a-InZnO (In:Zn = 1:2), Zn atom (bonded to 5 O; 2.87 Å from the defect) at an O vacancy holding one H (charge +1; as H on metal; the missing O was bonded to 4 In; nearest metals In at 1.9 Å, In at 2.2 Å, In at 2.5 Å, Zn at 2.9 Å and In at 2.9 Å) / r2SCAN meta-GGA (remark: such values missed their lab check; a learned potential made the glass) / ⁶⁷Zn quadrupole coupling constant (C_Q): 12.8 MHz / asymmetry parameter of the nuclear quadrupole interaction: 0.58
gas-phase reaction HfCp2Cl2 + Si(OH)(NH2)3 → Hf(OSi(NH2)3)Cp2Cl + HCl, second reactant: a molecular model of a silanol on nitride; surface modeled: silicon nitride / transition-state theory with Eckart tunneling on ωB97M-V//ωB97X-D3(BJ) (remark: not checked against measurements; overstated, as the saddle lies below the reactants) / decadic logarithm of the reaction rate constant in cm³ per molecule per second at 100 °C in the high-pressure limit: -15.6 / decadic logarithm of the reaction rate constant in cm³ per molecule per second at 200 °C in the high-pressure limit: -15.8 / decadic logarithm of the reaction rate constant in cm³ per molecule per second at 300 °C in the high-pressure limit: -16.0 / decadic logarithm of the reaction rate constant in cm³ per molecule per second at 400 °C in the high-pressure limit: -16.0
CH3C(CH3)CH3 on Ru(0001) / rev-vdW-DF2 (remark: this method missed its lab check) / E_f (vs. CH4(g), H2(g)): 2.00 eV
intermediate of the gas-phase oxidative addition Ir(acac)(CO) + CH4 → IrH(acac)(CH3)(CO), singlet, with both the old and the new bonds; acac: acetylacetonate / PBE0-D3(BJ)//ωB97X-D3(BJ) (remark: not checked against measurements) / relative enthalpy at 298 K (vs. separated reactants): -86.7 kJ/mol
clean Cu(111) surface, O atom (bonded to 3 Cu of the surface) of reacted N2O (split into N2 (on Cu) and O (on Cu)), coverage 1.14 per nm² / r2SCAN ΔSCF on r2SCAN+rVV10 geometries (remark: not checked against measurements; other products may be lower) / O 1s XPS chemical shift referenced to O bonded to N in the free N2O molecule after addition of the adsorbate-free surface's work function: -8.24 eV / O 1s BE shift, initial-state part (adsorbate-free surface WF added, reference: O bonded to N in gas-phase N2O): -2.61 eV / electronic relaxation part of the work-function-corrected oxygen 1s XPS shift vs. O attached to N in N2O vapour (Φ of the adsorbate-free surface added): -5.63 eV
(0001)-oriented α-Al2O3 with a hydroxylated surface (15.3 bridging OH sites/nm²), band of the bend of OH bonded to two Al (the highest in wavenumber of 3 such; 8 modes per cell) at the reacting site before the step O-H* + MoOCl4 → O-MoOCl3* + HCl, 1.4 nm² cell / r2SCAN+rVV10 (remark: such values missed their lab check in r2SCAN+rVV10; less sure, as it couples to atoms that were held) / intensity-weighted harmonic frequency ΣI_iω_i/ΣI_i: 917 cm-1 / harmonic frequency with H replaced by D: 692 cm-1
monoclinic HfO2 (P21/c), Ru on Hf's site, charge 0, spin 1, about C1 symmetry, nucleus: O with 1 Ru at 1.98 Å and 2 Hf at 2.12 to 2.17 Å, 1.98 Å from the atom with the most spin / HSE06 hybrid DFT / a_iso(¹⁷O): -2.70 MHz / axial component of the ¹⁷O hyperfine tensor, (A∥ − A_iso)/2: -7.86 MHz / oxygen-17 quadrupole coupling constant (QCC): -4.89 MHz / nuclear quadrupole coupling asymmetry η: 0.08 / integrated spin magnetization in the atom's Voronoi volume: 0.096 electrons / PAW-sphere s spin population of the atom: 0.001 electrons
reaction Al(dmap)(CH3)* → Al(dmap)* + CH3* on Ni(111), dmap: 1-dimethylamino-2-propoxide / rev-vdW-DF2 / r(Al···C) of the scissile bond in the transition structure: 2.44 angstrom / TS imaginary mode frequency with a frozen slab (absolute value): 80 cm-1 / net QTAIM charge on the adsorbate in the transition state: 0.83 e / ZPE correction to the forward barrier: -0.04 eV